Relaxed structures from a DFT study of these cases:
- tricarbonyl(trimethylenemethane)ruthenium adsorbed on a full inhibitor layer of ethanol (bound by EtOH + OH* → C2H5O* + H2O; 3.4 per nm²) on amorphous MoO3 with 4.1 OH per nm² (a model of molybdenum's native oxide)
- the reaction O-H* + Ru(tmm)(CO)3 → O-Ru(CO)3(tmm·H)* (Ru(tmm)(CO)3 = tricarbonyl(trimethylenemethane)ruthenium) at a full inhibitor layer of ethanol (bound by EtOH + OH* → C2H5O* + H2O; 3.4 per nm²) on amorphous MoO3 with 4.1 OH per nm² (a model of molybdenum's native oxide)
- the reaction Ru(tmm)(CO)3 → Ru(tmm)(CO)2* + CO (Ru(tmm)(CO)3 = tricarbonyl(trimethylenemethane)ruthenium) at a full inhibitor layer of ethanol (bound by EtOH + OH* → C2H5O* + H2O; 3.4 per nm²) on amorphous MoO3 with 4.1 OH per nm² (a model of molybdenum's native oxide)
- the reaction [C2H5O]* + Ru(tmm)(CO)3 → [C2H5O]Ru(tmm)(CO)2* + CO (Ru(tmm)(CO)3 = tricarbonyl(trimethylenemethane)ruthenium) at a full inhibitor layer of ethanol (bound by EtOH + OH* → C2H5O* + H2O; 3.4 per nm²) on amorphous MoO3 with 4.1 OH per nm² (a model of molybdenum's native oxide)
- tricarbonyl(trimethylenemethane)ruthenium adsorbed on a full inhibitor layer of ethanol (bound by EtOH + OH* → C2H5O* + H2O; 3.4 per nm²), less one molecule per cell, on amorphous MoO3 with 4.1 OH per nm² (a model of molybdenum's native oxide)
- the reaction O-H* + Ru(tmm)(CO)3 → O-Ru(CO)3(tmm·H)* (Ru(tmm)(CO)3 = tricarbonyl(trimethylenemethane)ruthenium) at a full inhibitor layer of ethanol (bound by EtOH + OH* → C2H5O* + H2O; 3.4 per nm²), less one molecule per cell, on amorphous MoO3 with 4.1 OH per nm² (a model of molybdenum's native oxide)
- the reaction Ru(tmm)(CO)3 → Ru(tmm)(CO)2* + CO (Ru(tmm)(CO)3 = tricarbonyl(trimethylenemethane)ruthenium) at a full inhibitor layer of ethanol (bound by EtOH + OH* → C2H5O* + H2O; 3.4 per nm²), less one molecule per cell, on amorphous MoO3 with 4.1 OH per nm² (a model of molybdenum's native oxide)
- the reaction [C2H5O]* + Ru(tmm)(CO)3 → [C2H5O]Ru(tmm)(CO)2* + CO (Ru(tmm)(CO)3 = tricarbonyl(trimethylenemethane)ruthenium) at a full inhibitor layer of ethanol (bound by EtOH + OH* → C2H5O* + H2O; 3.4 per nm²), less one molecule per cell, on amorphous MoO3 with 4.1 OH per nm² (a model of molybdenum's native oxide)

They can include metastable forms and reference structures, such as a clean host or a free molecule. Learned potentials proposed many of the starting structures, and made any amorphous part.

A slab (C8H22Mo24O75), relaxed in r2SCAN+rVV10 with the first 43 atoms held:
129
Lattice="13 0 0 -6.5 11.2583 0 0 0 27.5" pbc="T T F"
O -2.151 4.494 6
O -0.95 9.185 7.229
O 8.567 1.091 7.396
Mo -2.117 4.834 7.626
O -1.539 6.527 7.747
O 6.435 5.624 7.984
O 9.152 5.327 8.115
O -0.499 4.087 8.322
O 10.257 3.019 8.43
O 5.813 8.746 8.506
O 2.169 2.164 8.592
O 3.189 4.625 8.637
Mo -1.074 8.255 8.609
O 0.763 7.199 8.722
Mo 8.963 1.84 8.828
O 2.924 8.847 8.979
O 7.749 3.328 9.081
Mo 7.602 5.463 9.164
O -2.623 8.65 9.317
O 4.824 2.537 9.488
Mo 2.947 3.269 9.6
O 0.022 9.267 9.84
O 9.829 0.616 9.915
O -0.38 1.605 9.937
O 7.693 7.056 9.885
Mo 1.635 8.255 9.87
Mo -0.291 3.282 9.985
O -5.095 9.765 10.029
O 7.378 1.193 10.089
Mo 6.277 8.704 10.109
O -2.503 11.09 10.23
Mo 6.331 2.698 10.397
O 1.331 3.843 10.587
O 6.424 4.612 10.554
O -1.199 6.78 10.633
O 5.244 7.024 10.683
O 5.21 9.742 10.907
Mo -3.538 9.984 10.949
O 9.081 5.018 10.977
O -1.529 3.874 11.064
O 2.178 7.141 11.236
O 3.85 4.557 11.278
O 2.118 9.838 11.312
O 3.034 2.06 11.443
Mo 9.022 0.251 11.62
O 9.085 2.452 11.672
Mo 4.907 5.763 11.888
O -2.731 8.574 11.973
O 5.963 2.452 12.054
Mo 9.676 4.03 12.275
Mo -1.511 7.23 12.259
O -4.087 10.914 12.338
O 7.064 8.227 12.392
O 10.314 0.195 12.673
O 0.168 7.736 12.74
O 7.542 0.545 12.832
O -2.132 5.737 12.943
Mo 2.751 1.724 13.129
O 0.866 2.089 13.057
O 6.123 5.142 13.099
O 3.905 6.663 13.078
Mo 1.949 7.072 13.212
O 11.066 3.046 13.521
O 4.557 0.74 13.573
O 8.59 4.349 13.607
O 3.358 3.109 13.86
O 1.465 5.599 13.864
Mo 6.273 1.212 13.952
Mo 7.114 8.309 14.127
Mo -0.55 2.205 14.268
O -1.801 8.043 14.394
O 2.195 8.213 14.468
O 6.501 2.887 14.604
O -4.555 9.274 14.637
O 11.999 0.605 14.839
O 7.42 6.623 14.842
O 5.654 9.043 14.79
H -2.233 10.784 14.823
O 2.181 0.801 14.926
Mo 6.827 4.806 14.898
H 2.854 9.48 15.076
O 6.57 0.264 15.306
O 3.328 10.276 15.468
O -0.076 3.097 15.619
H -1.158 5.723 15.647
O 5.398 5.057 15.716
O -2.429 10.419 15.713
Mo -2.075 8.428 16.059
O 7.973 4.347 16.309
Mo 4.939 10.382 16.306
Mo -4.309 10.974 16.348
H -2.392 4.754 16.46
C -1.744 5.626 16.567
O -6.041 10.577 16.603
O -2.65 6.765 16.67
O -0.558 8.578 16.769
O -3.691 9.142 17.205
H 1.228 10.857 17.282
O 11.104 0.528 17.433
O 4.898 9.13 17.422
O 2.558 0.715 17.649
O 8.093 1.559 17.637
H -0.165 4.702 17.638
H 7.491 8.229 17.572
H 5.516 0.688 17.655
C -0.859 5.531 17.782
Mo 8.089 3.369 17.937
H -0.268 6.439 17.909
C 7.582 0.298 18.106
C -4.564 8.403 18.096
H -4.086 7.442 18.278
C 6.132 0.395 18.505
H -0.702 2.63 18.539
H 0.393 1.244 18.693
O 9.525 3.791 18.739
H -1.453 5.348 18.677
C 11.289 0.762 18.829
H -0.708 10.673 18.845
O 6.8 3.793 18.939
H 1.716 11.251 18.944
C -0.536 1.685 19.053
H 10.364 1.227 19.18
H -5.297 10.112 19.203
H 5.985 1.113 19.314
H 4.918 11.048 19.318
C -4.788 9.164 19.38
H -3.842 9.365 19.883
H 7.588 8.56 20.042
H -0.439 1.885 20.122

A slab (C8H22Mo24O75), relaxed in r2SCAN+rVV10 with the first 43 atoms held:
129
Lattice="13 0 0 -6.5 11.2583 0 0 0 27.5" pbc="T T F"
O -2.151 4.494 6
O -0.95 9.185 7.229
O 8.567 1.091 7.396
Mo -2.117 4.834 7.626
O -1.539 6.527 7.747
O 6.435 5.624 7.984
O 9.152 5.327 8.115
O -0.499 4.087 8.322
O 10.257 3.019 8.43
O 5.813 8.746 8.506
O 2.169 2.164 8.592
O 3.189 4.625 8.637
Mo -1.074 8.255 8.609
O 0.763 7.199 8.722
Mo 8.963 1.84 8.828
O 2.924 8.847 8.979
O 7.749 3.328 9.081
Mo 7.602 5.463 9.164
O -2.623 8.65 9.317
O 4.824 2.537 9.488
Mo 2.947 3.269 9.6
O 0.022 9.267 9.84
O 9.829 0.616 9.915
O -0.38 1.605 9.937
O 7.693 7.056 9.885
Mo 1.635 8.255 9.87
Mo -0.291 3.282 9.985
O -5.095 9.765 10.029
O 7.378 1.193 10.089
Mo 6.277 8.704 10.109
O -2.503 11.09 10.23
Mo 6.331 2.698 10.397
O 1.331 3.843 10.587
O 6.424 4.612 10.554
O -1.199 6.78 10.633
O 5.244 7.024 10.683
O 5.21 9.742 10.907
Mo -3.538 9.984 10.949
O 9.081 5.018 10.977
O -1.529 3.874 11.064
O 2.178 7.141 11.236
O 3.85 4.557 11.278
O 2.118 9.838 11.312
O 3.031 2.061 11.468
Mo 9.022 0.252 11.623
O 9.067 2.461 11.705
Mo 4.892 5.773 11.882
O -2.719 8.584 11.964
O 5.967 2.445 12.055
Mo 9.663 4.044 12.295
Mo -1.502 7.24 12.26
O 7.185 8.234 12.327
O -4.084 10.907 12.35
O 10.32 0.2 12.669
O 0.184 7.745 12.721
O 7.538 0.52 12.85
O -2.134 5.753 12.944
O 6.148 5.147 13.036
Mo 2.735 1.688 13.143
O 0.855 2.034 13.08
O 3.914 6.671 13.089
Mo 1.948 7.081 13.218
O 11.059 3.076 13.52
O 4.579 0.718 13.594
O 8.588 4.392 13.636
O 3.342 3.056 13.914
O 1.473 5.605 13.872
Mo 6.282 1.204 13.97
Mo 7.161 8.346 14.058
Mo -0.552 2.262 14.297
O -1.742 8.061 14.372
O 2.19 8.219 14.476
O 6.515 2.912 14.588
O -4.434 9.162 14.646
O 5.722 9.25 14.57
O 7.245 6.678 14.809
O 2.194 0.733 14.945
Mo 6.732 4.807 14.858
H -2.21 10.742 14.876
O 11.972 0.739 15.005
H 2.822 9.545 15.09
O 6.595 0.323 15.363
O 3.336 10.335 15.424
O -0.018 3.25 15.561
O 5.243 5.04 15.581
H -1.381 5.666 15.663
O -2.401 10.381 15.767
H 10.132 4.758 15.95
Mo -2.177 8.356 16.027
Mo 4.96 10.202 16.248
O 7.785 4.537 16.388
C -2.209 5.524 16.363
O -3.017 6.735 16.42
Mo -4.308 10.925 16.383
O -6.027 10.448 16.571
O -0.748 8.261 16.9
H 3.97 3.202 16.961
O 4.839 8.725 17.029
O -3.678 9.16 17.265
H -0.738 1.918 17.51
O 11.254 0.139 17.616
O 2.465 0.699 17.683
H -1.094 4.262 17.656
C -1.704 5.163 17.737
H 8.092 7.584 17.756
H 4.083 5.535 17.877
C 4.205 3.379 18.015
O 5.639 3.261 18.132
H -1.073 5.958 18.139
Mo 7.121 4.342 18.172
C -4.471 8.452 18.25
C 12.001 1.167 18.261
H 2.601 4.721 18.377
H -2.527 4.969 18.426
C 3.688 4.716 18.478
H -0.072 0.712 18.624
H 3.796 2.555 18.598
H 7.718 9.116 18.552
O 6.759 5.872 18.797
H 10.263 2.199 19.022
O 8.311 3.628 19.142
H -2.795 7.414 19.116
C 11.186 1.752 19.389
C -3.616 8.061 19.427
H 3.938 4.894 19.525
H -1.231 2.532 19.884
H -3.202 8.942 19.918
H 10.938 0.987 20.124
H -4.229 7.512 20.143

A slab (C15H28Mo24O78Ru), relaxed in r2SCAN+rVV10 with the first 43 atoms held:
146
Lattice="13 0 0 -6.5 11.2583 0 0 0 30" pbc="T T F"
O -2.151 4.494 6
O -0.95 9.185 7.229
O 8.567 1.091 7.396
Mo -2.117 4.834 7.626
O -1.539 6.527 7.747
O 6.435 5.624 7.984
O 9.152 5.327 8.115
O -0.499 4.087 8.322
O 10.257 3.019 8.43
O 5.813 8.746 8.506
O 2.169 2.164 8.592
O 3.189 4.625 8.637
Mo -1.074 8.255 8.609
O 0.763 7.199 8.722
Mo 8.963 1.84 8.828
O 2.924 8.847 8.979
O 7.749 3.328 9.081
Mo 7.602 5.463 9.164
O -2.623 8.65 9.317
O 4.824 2.537 9.488
Mo 2.947 3.269 9.6
O 0.022 9.267 9.84
O 9.829 0.616 9.915
O -0.38 1.605 9.937
O 7.693 7.056 9.885
Mo 1.635 8.255 9.87
Mo -0.291 3.282 9.985
O -5.095 9.765 10.029
O 7.378 1.193 10.089
Mo 6.277 8.704 10.109
O -2.503 11.09 10.23
Mo 6.331 2.698 10.397
O 1.331 3.843 10.587
O 6.424 4.612 10.554
O -1.199 6.78 10.633
O 5.244 7.024 10.683
O 5.21 9.742 10.908
Mo -3.538 9.984 10.949
O 9.081 5.018 10.977
O -1.529 3.874 11.064
O 2.178 7.141 11.236
O 3.85 4.557 11.278
O 2.118 9.838 11.312
O 2.99 2.047 11.451
Mo 9.059 0.245 11.644
O 9.113 2.44 11.708
Mo 4.86 5.803 11.894
O -2.724 8.56 12.003
O 6.003 2.506 12.067
Mo 9.678 4.045 12.294
Mo -1.512 7.198 12.263
O -4.088 10.88 12.353
O 6.915 8.358 12.553
O 10.36 0.153 12.682
O 0.139 7.822 12.698
O 7.608 0.552 12.923
O -2.08 5.635 12.878
O 6.186 5.244 13.004
Mo 2.809 1.666 13.141
O 3.893 6.7 13.102
Mo 1.965 7.305 13.236
O 4.666 0.7 13.306
O 0.93 1.848 13.301
O 11.099 2.966 13.558
O 8.596 4.375 13.637
Mo 6.254 1.271 13.894
O 3.4 3.071 13.864
O 1.508 6.015 14.227
O 2.285 8.662 14.198
Mo 7.118 8.409 14.272
Mo -0.557 2.166 14.42
O -1.762 7.574 14.423
O 6.414 2.997 14.547
O -4.398 9.208 14.653
H -1.86 9.987 14.691
Mo 6.679 4.854 14.836
O 7.325 6.687 14.863
O 2.774 0.683 15.002
O 5.803 9.261 15.146
O 11.974 0.689 15.236
O 6.385 0.47 15.37
O 5.165 5.179 15.472
O -0.008 3.216 15.628
O -2.029 9.814 15.627
O 8.923 2.019 15.783
H 9.889 4.348 15.762
H -1.522 5.112 15.781
Mo -2.13 7.771 16.108
H 0.86 9.566 16.154
Mo -3.724 10.761 16.326
C -2.446 4.977 16.35
H 2.818 8.249 16.439
H 3.705 3.14 16.499
O 7.59 4.532 16.456
O -3.132 6.257 16.481
C 8.741 1.325 16.668
O -5.451 10.664 16.683
Mo 5.527 10.366 16.898
O -0.711 7.469 16.961
O 3.794 10.537 17.066
O -3.458 8.812 17.211
C 0.789 9.766 17.216
H 3.624 5.467 17.407
H 2.048 7.104 17.522
C 2.597 8.05 17.486
C 3.803 3.333 17.573
H -1.697 3.424 17.593
H -0.192 10.078 17.552
O 3.441 0.287 17.666
C -2.165 4.403 17.714
H 2.108 4.605 17.684
H 0.903 1.727 17.813
O 5.212 3.295 17.861
O 5.837 9.014 17.861
C 3.168 4.642 17.951
Ru 8.66 0.036 18.084
O 12.246 0.561 18.11
H 3.373 2.491 18.116
Mo 6.671 4.376 18.114
H 3.52 7.941 18.056
C 1.667 9.058 18.068
H 9.918 4.285 18.293
H -1.471 5.041 18.267
H 8.655 7.382 18.39
C -3.987 8.408 18.499
C 0.438 1.15 18.62
O 6.262 5.908 18.703
H -4.85 9.045 18.693
H 1.138 0.363 18.916
C 7.109 0.684 18.899
H 3.255 4.833 19.023
O 7.711 3.617 19.223
O 6.144 0.984 19.426
C 9.693 1.026 19.399
H -2.077 7.885 19.359
C 1.814 9.461 19.409
H -0.559 2.839 19.535
C -2.928 8.537 19.567
H -2.575 9.568 19.636
C 0.138 2.046 19.8
H 2.628 9.033 19.983
H 0.955 9.777 19.99
H 1.072 2.506 20.131
O 10.106 1.603 20.288
H -3.35 8.248 20.531
H -0.278 1.481 20.633

A slab (C8H22Mo24O75), relaxed in r2SCAN+rVV10 with the first 43 atoms held:
129
Lattice="13 0 0 -6.5 11.2583 0 0 0 27.5" pbc="T T F"
O -2.151 4.494 6
O -0.95 9.185 7.229
O 8.567 1.091 7.396
Mo -2.117 4.834 7.626
O -1.539 6.527 7.747
O 6.435 5.624 7.984
O 9.152 5.327 8.115
O -0.499 4.087 8.322
O 10.257 3.019 8.43
O 5.813 8.746 8.506
O 2.169 2.164 8.592
O 3.189 4.625 8.637
Mo -1.074 8.255 8.609
O 0.763 7.199 8.722
Mo 8.963 1.84 8.828
O 2.924 8.847 8.979
O 7.749 3.328 9.081
Mo 7.602 5.463 9.164
O -2.623 8.65 9.317
O 4.824 2.537 9.488
Mo 2.947 3.269 9.6
O 0.022 9.267 9.84
O 9.829 0.616 9.915
O -0.38 1.605 9.937
O 7.693 7.056 9.885
Mo 1.635 8.255 9.87
Mo -0.291 3.282 9.985
O -5.095 9.765 10.029
O 7.378 1.193 10.089
Mo 6.277 8.704 10.109
O -2.503 11.09 10.23
Mo 6.331 2.698 10.397
O 1.331 3.843 10.587
O 6.424 4.612 10.554
O -1.199 6.78 10.633
O 5.244 7.024 10.683
O 5.21 9.742 10.907
Mo -3.538 9.984 10.949
O 9.081 5.018 10.977
O -1.529 3.874 11.064
O 2.178 7.141 11.236
O 3.85 4.557 11.278
O 2.118 9.838 11.312
O 3.021 2.066 11.454
Mo 9.023 0.254 11.628
O 9.076 2.446 11.68
Mo 4.895 5.771 11.889
O -2.725 8.57 11.981
O 5.991 2.47 12.061
Mo 9.67 4.032 12.279
Mo -1.516 7.218 12.263
O 7.135 8.237 12.339
O -4.091 10.907 12.336
O 10.319 0.189 12.676
O 0.155 7.758 12.745
O 7.551 0.541 12.886
O -2.118 5.701 12.918
Mo 2.735 1.707 13.134
O 0.836 1.957 13.071
O 6.129 5.157 13.084
O 3.902 6.673 13.079
Mo 1.943 7.116 13.216
O 4.579 0.825 13.491
O 11.047 3.027 13.514
O 8.586 4.367 13.609
Mo 6.25 1.241 13.947
O 3.257 3.118 13.881
O 1.47 5.661 13.916
Mo 7.178 8.357 14.068
Mo -0.559 2.217 14.282
O -1.857 7.866 14.422
O 2.219 8.288 14.433
O 6.509 2.91 14.602
O -4.457 9.274 14.566
O 5.729 9.184 14.669
O 7.391 6.676 14.82
Mo 6.817 4.842 14.884
O 2.307 0.736 14.977
O 11.989 0.699 15.026
H 2.911 9.519 15.143
O 6.425 0.301 15.365
O 0.006 3.221 15.516
O 3.4 10.289 15.555
O 5.38 5.079 15.691
H -1.037 5.586 15.77
H -1.477 10.809 15.75
O -2.281 10.253 15.891
Mo -2.01 8.249 16.102
O 7.96 4.437 16.309
Mo 5.049 10.228 16.344
Mo -4.192 10.858 16.349
H -2.289 4.604 16.528
O -5.942 10.483 16.587
C -1.643 5.474 16.674
O -0.447 8.401 16.71
O -2.547 6.605 16.802
O -3.717 8.922 17.134
H 1.566 11.12 17.118
O 4.974 8.794 17.21
H -0.368 1.776 17.385
H 8.295 7.136 17.458
O 11.318 0.225 17.656
O 2.667 0.555 17.684
O 8.433 1.76 17.723
H -0.102 4.504 17.77
H 5.885 0.857 17.91
C -0.783 5.346 17.905
C -4.608 8.11 17.94
H 7.418 8.6 17.935
C 7.993 0.427 18.048
Mo 8.053 3.538 17.983
H -0.177 6.242 18.048
C 11.939 1.411 18.147
H 11.14 2.15 18.268
C 6.595 0.406 18.606
H 8.725 0.028 18.755
O 6.594 3.729 18.806
H -1.401 5.177 18.786
H -0.203 10.626 18.768
O 9.283 4.238 18.921
H 0.435 0.396 19.31
H -3.099 7.47 19.334
C -4.065 7.977 19.341
C -0.359 1.129 19.454
H 6.53 0.938 19.557
H 0.093 2.052 19.821
H -3.955 8.956 19.81
H 8.247 7.379 19.941
H 11.941 0.761 20.204

A slab (C15H28Mo24O78Ru), relaxed in r2SCAN+rVV10 with the first 43 atoms held:
146
Lattice="13 0 0 -6.5 11.2583 0 0 0 30" pbc="T T F"
O -2.151 4.494 6
O -0.95 9.185 7.229
O 8.567 1.091 7.396
Mo -2.117 4.834 7.626
O -1.539 6.527 7.747
O 6.435 5.624 7.984
O 9.152 5.327 8.115
O -0.499 4.087 8.322
O 10.257 3.019 8.43
O 5.813 8.746 8.506
O 2.169 2.164 8.592
O 3.189 4.625 8.637
Mo -1.074 8.255 8.609
O 0.763 7.199 8.722
Mo 8.963 1.84 8.828
O 2.924 8.847 8.979
O 7.749 3.328 9.081
Mo 7.602 5.463 9.164
O -2.623 8.65 9.317
O 4.824 2.537 9.488
Mo 2.947 3.269 9.6
O 0.022 9.267 9.84
O 9.829 0.616 9.915
O -0.38 1.605 9.937
O 7.693 7.056 9.885
Mo 1.635 8.255 9.87
Mo -0.291 3.282 9.985
O -5.095 9.765 10.029
O 7.378 1.193 10.089
Mo 6.277 8.704 10.109
O -2.503 11.09 10.23
Mo 6.331 2.698 10.397
O 1.331 3.843 10.587
O 6.424 4.612 10.554
O -1.199 6.78 10.633
O 5.244 7.024 10.683
O 5.21 9.742 10.908
Mo -3.538 9.984 10.949
O 9.081 5.018 10.977
O -1.529 3.874 11.064
O 2.178 7.141 11.236
O 3.85 4.557 11.278
O 2.118 9.838 11.312
O 3.013 2.056 11.449
Mo 9.018 0.255 11.628
O 9.075 2.448 11.681
Mo 4.892 5.775 11.888
O -2.725 8.568 11.981
O 5.991 2.475 12.062
Mo 9.68 4.032 12.274
Mo -1.516 7.216 12.263
O 7.146 8.247 12.324
O -4.084 10.905 12.34
O 10.312 0.192 12.678
O 0.157 7.761 12.739
O 7.543 0.539 12.886
O -2.109 5.695 12.915
Mo 2.733 1.706 13.132
O 0.832 1.927 13.084
O 6.144 5.175 13.07
O 3.899 6.67 13.083
Mo 1.938 7.11 13.217
O 4.578 0.847 13.505
O 11.05 3.019 13.512
O 8.604 4.38 13.61
O 3.234 3.14 13.852
O 1.461 5.653 13.909
Mo 6.256 1.248 13.958
Mo 7.181 8.369 14.054
Mo -0.567 2.202 14.29
O -1.841 7.849 14.421
O 2.211 8.274 14.443
O 6.563 2.918 14.6
O 5.724 9.194 14.646
O -4.452 9.287 14.556
O 7.394 6.699 14.805
Mo 6.834 4.846 14.858
O 11.967 0.694 15.046
O 2.327 0.751 15.004
H 2.896 9.501 15.164
O 6.433 0.302 15.37
O 0.004 3.209 15.52
O 3.387 10.266 15.582
O 5.398 5.077 15.678
H -1.48 10.794 15.745
H -1.055 5.544 15.783
O -2.277 10.228 15.877
Mo -2.01 8.224 16.102
O 7.996 4.518 16.31
Mo 5.049 10.195 16.344
Mo -4.191 10.831 16.343
H -2.335 4.577 16.511
C 3.894 2.835 16.648
O -5.941 10.461 16.572
C -1.682 5.439 16.673
O -0.456 8.356 16.734
O -2.574 6.58 16.783
O 2.969 3.403 16.946
O -3.711 8.897 17.122
O 4.997 8.741 17.18
H 1.477 11.202 17.236
H -0.389 1.744 17.392
H 8.284 7.153 17.577
O 11.328 0.169 17.679
O 2.669 0.478 17.713
O 8.287 1.873 17.776
H -0.168 4.452 17.795
H 4.15 6.034 17.825
H 5.756 0.955 17.889
C -0.848 5.296 17.922
Mo 7.928 3.659 17.984
C -4.547 8.135 18.025
C 7.858 0.546 18.138
H -0.242 6.19 18.083
H 7.498 8.659 18.09
C 11.945 1.359 18.168
H 11.136 2.083 18.317
C 6.435 0.537 18.635
O 6.378 3.909 18.699
H -1.483 5.126 18.791
H 2.664 5.49 18.769
C 3.69 5.835 18.787
H -0.368 10.765 18.831
H 8.562 0.19 18.894
O 9.09 4.341 19.006
H 6.061 7.026 19.033
H 0.489 0.359 19.283
H -2.928 7.502 19.291
C -3.884 8.021 19.376
C -0.313 1.078 19.452
H 6.328 1.108 19.56
H 0.141 2.002 19.814
H -3.723 9.007 19.813
C 4.179 6.495 19.946
C 5.575 6.789 19.972
H 8.481 7.439 20.048
H 12.013 0.695 20.219
Ru 5.026 4.615 20.151
C 3.908 3.092 20.269
O 3.139 2.249 20.408
H 6.005 7.221 20.867
H 2.646 5.615 21.219
C 3.675 5.954 21.185
C 6.062 4.202 21.679
H 4.066 6.346 22.117
O 6.613 4.02 22.671

A slab (C14H28Mo24O77Ru), relaxed in r2SCAN+rVV10 with the first 43 atoms held:
144
Lattice="13 0 0 -6.5 11.2583 0 0 0 30" pbc="T T F"
O -2.151 4.494 6
O -0.95 9.185 7.229
O 8.567 1.091 7.396
Mo -2.117 4.834 7.626
O -1.539 6.527 7.747
O 6.435 5.624 7.984
O 9.152 5.327 8.115
O -0.499 4.087 8.322
O 10.257 3.019 8.43
O 5.813 8.746 8.506
O 2.169 2.164 8.592
O 3.189 4.625 8.637
Mo -1.074 8.255 8.609
O 0.763 7.199 8.722
Mo 8.963 1.84 8.828
O 2.924 8.847 8.979
O 7.749 3.328 9.081
Mo 7.602 5.463 9.164
O -2.623 8.65 9.317
O 4.824 2.537 9.488
Mo 2.947 3.269 9.6
O 0.022 9.267 9.84
O 9.829 0.616 9.915
O -0.38 1.605 9.937
O 7.693 7.056 9.885
Mo 1.635 8.255 9.87
Mo -0.291 3.282 9.985
O -5.095 9.765 10.029
O 7.378 1.193 10.089
Mo 6.277 8.704 10.109
O -2.503 11.09 10.23
Mo 6.331 2.698 10.397
O 1.331 3.843 10.587
O 6.424 4.612 10.554
O -1.199 6.78 10.633
O 5.244 7.024 10.683
O 5.21 9.742 10.908
Mo -3.538 9.984 10.949
O 9.081 5.018 10.977
O -1.529 3.874 11.064
O 2.178 7.141 11.236
O 3.85 4.557 11.278
O 2.118 9.838 11.312
O 3.013 2.069 11.462
Mo 9.026 0.251 11.627
O 9.082 2.451 11.688
Mo 4.889 5.778 11.887
O -2.716 8.575 11.984
O 5.994 2.465 12.061
Mo 9.675 4.036 12.28
Mo -1.512 7.221 12.263
O 7.162 8.244 12.332
O -4.091 10.906 12.337
O 10.322 0.19 12.676
O 0.164 7.757 12.734
O 7.555 0.53 12.88
O -2.122 5.708 12.921
O 6.158 5.177 13.037
Mo 2.739 1.705 13.142
O 0.835 1.945 13.099
O 3.9 6.67 13.091
Mo 1.94 7.098 13.218
O 4.573 0.828 13.492
O 11.054 3.04 13.519
O 8.594 4.372 13.621
Mo 6.256 1.22 13.948
O 3.253 3.12 13.894
O 1.46 5.633 13.892
Mo 7.184 8.363 14.062
Mo -0.566 2.22 14.299
O -1.804 7.875 14.43
O 2.201 8.249 14.461
O 6.557 2.87 14.606
O 5.737 9.223 14.637
O -4.433 9.25 14.584
Mo 6.805 4.832 14.838
O 7.345 6.698 14.824
O 2.32 0.73 14.984
O 11.954 0.711 15.046
H 2.888 9.483 15.148
O 6.417 0.255 15.355
O -0.001 3.22 15.54
O 5.33 5.014 15.594
O 3.382 10.254 15.557
H -1.481 10.761 15.72
H -1.183 5.532 15.793
O -2.288 10.223 15.913
Mo -2.084 8.211 16.107
H -2.572 4.578 16.31
Mo 5.041 10.201 16.322
O 7.914 4.509 16.361
Mo -4.199 10.851 16.355
H 3.275 3.917 16.539
C -1.914 5.404 16.597
O -5.952 10.496 16.578
O -2.774 6.57 16.675
O -0.574 8.242 16.847
H 8.111 0.095 17.14
O 5.003 8.75 17.165
O -3.751 8.935 17.164
H 4.156 6.144 17.301
H -0.495 1.795 17.41
C 2.723 3.863 17.471
H 2.018 3.049 17.577
H 8.184 7.217 17.591
O 11.289 0.165 17.664
O 2.655 0.552 17.692
H -0.567 4.31 17.828
H 5.816 0.879 17.87
O 8.299 1.958 17.94
C -1.233 5.17 17.923
Mo 7.645 3.673 18.006
C 7.94 0.571 18.107
C -4.612 8.184 18.056
H 7.452 8.737 18.137
C 11.876 1.351 18.187
H -0.62 6.03 18.198
C 3.6 6.006 18.219
C 2.563 5.032 18.265
H 11.047 2.036 18.391
O 5.956 3.688 18.388
C 6.514 0.411 18.568
H -0.226 10.605 18.619
H -1.966 4.984 18.71
H 8.65 0.162 18.83
H 3.542 6.863 18.877
H 0.505 0.382 19.213
O 8.483 4.529 19.2
Ru 4.097 4.071 19.282
H -3.017 7.459 19.304
C -0.336 1.037 19.439
C -3.945 8.023 19.399
H 6.363 0.848 19.557
C 2.067 4.763 19.591
H 1.342 3.969 19.718
H -3.729 8.997 19.844
H 0.062 1.964 19.856
C 3.821 2.353 20.046
H 8.396 7.469 20.07
H 12.03 0.568 20.191
H 1.98 5.588 20.288
O 3.535 1.37 20.564
C 4.661 4.893 20.891
O 4.873 5.436 21.879
